Calculations on GaTlMg₂Li₂O₆ (space group #5) with MACE-MPA-0 (machine-learned potential) yield a B_0 of 113 GPa.